{"formula": "CuLi3Cl4(11-20)", "sg": "R3m", "case": "7.6 Å film", "xc": "r2SCAN+D3(BJ)", "ionization potential [eV]": 5.2}
{"formula": "Pt7Mg3(100)", "sg": "C2/m", "case": "6.9 Å film", "xc": "PBEsol", "density of states within about 0.2 eV of the Fermi level [states/eV per atom]": 0.834}
{"formula": "RuNi8", "sg": "I4/mmm", "xc": "PET-OMat-S (machine-learned potential)", "volume [Å³ per atom]": 11}
{"formula": "Ga5Co4Mn(110)", "sg": "P4/mmm", "case": "4.0 Å film", "xc": "HSE06", "remark": "doubtful: it includes the strain energy of another functional's geometry", "surface energy [J/m²]": 0.8}
{"formula": "ZnRhSc2", "sg": "Fm-3m", "case": "Sc_Zn^{0} center, 32-atom cell, from the pure elements", "xc": "PBEsol", "defect formation energy [eV]": 1.7}
{"formula": "Hf2Zr4FeSn2", "sg": "Amm2", "xc": "PBEsol", "density of states within about 0.4 eV of the Fermi level [states/eV per atom]": 0.969, "energy of mixing from Zr6FeSn2 and Hf6FeSn2 in the P-62m structure [meV/atom]": 20.85}
{"formula": "HgCd4S3Te2", "sg": "Cm", "xc": "PBEsol", "remark": "doubtful: the gap is so narrow that the bands may be crossed or inverted", "calculated smallest direct gap [eV]": 0.110}
{"formula": "PdPtCo2(100)", "sg": "P4/nmm", "case": "6.6 Å film", "xc": "PBEsol", "net moment [μB per atom]": 1.2}
{"formula": "Ga3In3N2As4", "sg": "Cm", "case": "Vac_As^{0} center (site 1 of 3), 36-atom cell, from the pure elements", "xc": "PBEsol", "defect formation energy [eV]": 2.0}
{"formula": "Ga2AgLiSe4", "sg": "I-4", "xc": "r2SCAN", "lattice constant a [Å]": 5.949, "lattice constant c [Å]": 10.90}
{"formula": "Zn2CdSe2Te", "sg": "P3m1", "case": "Vac_Zn^{0} center (next to 1 Se and 3 Te), 24-atom cell", "xc": "HSE06", "calculated widest gap near the Fermi level [eV]": 1.408, "calculated gap between filled and empty levels [eV]": 0.000}
{"formula": "Ruddlesden-Popper Ba2ZrO4", "sg": "I4/mmm", "case": "Zn substituting for Zr, 1 in 5", "xc": "r2SCAN+D3(BJ)-ATM", "net spin moment of the cell [μB]": 2, "largest spin moment on one atom [μB]": 0.404}
{"formula": "LaIrRhAs2", "sg": "P4/nmm", "xc": "r2SCAN+D3(BJ)-ATM+SOC", "calculated band gap [eV]": 0.0}
{"formula": "Cu3Ni2Mg", "sg": "C2/m", "case": "Co_Cu center, 1 in 18", "xc": "PBEsol", "lattice constant a [Å]": 8.820, "lattice constant b [Å]": 5.093, "lattice constant c [Å]": 6.914, "mean distance from the doped site to its 12 nearest neighbours [Å]": 2.543, "change in volume per atom [%]": -0.300}
{"formula": "AlCuNi(010)", "sg": "Cmcm", "case": "5.9 Å film", "xc": "PBEsol", "work function [eV]": 4.6}
{"formula": "Ga2NP", "sg": "Cm", "case": "Si_Ga center (site 1 of 6), 1 in 12", "xc": "HSE06", "calculated widest gap near the Fermi level [eV]": 0.472, "calculated gap between filled and empty levels [eV]": 0.000}
{"formula": "Ir5Hf3", "sg": "Pbam", "xc": "LDA", "density of states within about 0.4 eV of the Fermi level [states/eV per atom]": 0.435}
{"formula": "B-V2O5", "sg": "C2/c", "case": "Co_V center, 1 in 8", "xc": "PBEsol", "net spin moment of the cell [μB]": 2, "largest spin moment on one atom [μB]": 0.900}
{"formula": "Rb4SSe", "sg": "R-3m", "case": "Sr_Rb center (10-fold site), 1 in 16", "xc": "r2SCAN+D3(BJ)-ATM", "remark": "doubtful: the moment doesn't fit the electron count, so bands are partly filled on this k-mesh", "calculated widest gap near the Fermi level [eV]": 1.921, "calculated gap between filled and empty levels [eV]": 0.000}
{"formula": "Pt3SSe2Te3", "sg": "Cm", "xc": "HSE06", "remark": "doubtful: it includes the strain energy of another functional's geometry", "energy of formation [eV per atom]": -0.4}
{"formula": "Ga7P3As2Sb2", "sg": "P1", "case": "Vac_Sb^{0} center (site 1 of 2), 28-atom cell, from the pure elements", "xc": "SevenNet-l3i5 (machine-learned potential)", "defect formation energy [eV]": 1.9}
{"formula": "Sr2CuAsO", "sg": "P21/m", "xc": "MACE-MPA-0 (machine-learned potential)", "bulk modulus [GPa]": 54}
{"formula": "Zn3S2Se(110)", "sg": "Cmc21", "case": "3.8 Å film", "xc": "PBEsol+D3(BJ)", "electron affinity [eV]": 3.2}
{"formula": "D024 Pt3Ti", "sg": "P63/mmc", "xc": "optB88-vdW", "remark": "doubtful: it includes the strain energy of another functional's geometry", "energy of formation [eV per atom]": -0.9}
{"formula": "W3NbS6Se2", "sg": "P3m1", "xc": "HSE06+D3(BJ)", "density of states within about 0.4 eV of the Fermi level [states/eV per atom]": 0.176}
{"formula": "Mo8SrC9", "sg": "R3m", "case": "far pair", "xc": "r2SCAN-L", "remark": "doubtful: it includes the strain energy of another functional's geometry", "interaction energy of the pair (negative for attraction) [eV]": -0.757}
{"formula": "TaLaBa2O6", "sg": "R-3", "case": "Na_Ta center, 1 in 4", "xc": "PET-OMat-S (machine-learned potential)", "substitution energy [eV]": 12.7}
{"formula": "cubic Laves phase Ir2Pu", "xc": "LDA", "density of states within about 0.4 eV of the Fermi level [states/eV per atom]": 2.169, "spin polarisation near the Fermi level [%]": 70.76, "largest spin moment on one atom [μB]": 4.697}
{"formula": "PtSn3S7Se", "sg": "Cm", "case": "In_Sn center (next to 6 S), 1 in 6", "xc": "HSE06", "remark": "doubtful: the moment doesn't fit the electron count, so bands are partly filled on this k-mesh", "calculated widest gap near the Fermi level [eV]": 1.271, "calculated gap between filled and empty levels [eV]": 0.000, "net spin moment of the cell [μB]": 0.750, "largest spin moment on one atom [μB]": 0.150}
{"formula": "HgZnMg3STe4", "sg": "Cm", "xc": "PET-MAD-S 1.6+D3(BJ) (machine-learned potential)", "energy of formation [eV per atom]": -0.8}
{"formula": "NiZrGe", "sg": "P4/nmm", "case": "As_Ge center, 1 in 8", "xc": "SevenNet-l3i5 (machine-learned potential)", "substitution energy [eV]": -0.3}
{"formula": "In2AuYb", "sg": "Cmcm", "xc": "MS-PBEl", "density of states within about 0.2 eV of the Fermi level [states/eV per atom]": 0.323}